First-principles data

Task: estimate the DFT (LDA) result for AlCo [P4/mmm] (remark: doubtful: the cell and its end members may not have kept one structure).
Answer: enthalpy of mixing ΔH_mix with respect to pure Fm-3m aluminum and Fm-3m cobalt -704.9 meV per atom